| Compound | Space group | Theory | Calculated ACBN0 band gap [eV] |
|---|---|---|---|
| BeCs2O2 | P21/c, #14 | PBEsol with ACBN0's U's | 4.54 |